{"formula": "LuVBi2", "sg": "I4mm, #107", "case": "non-spin-polarized", "xc": "r2SCAN+rVV10", "density [g/cm³]": 10.45, "cohesive energy [eV/atom]": 4.06, "states at Fermi level [per eV per atom]": 0.296}
{"formula": "Sr4Nb5O15", "sg": "C2/m", "case": "(40-1) surface", "xc": "r2SCAN", "surface energy [J/m²]": 1.19}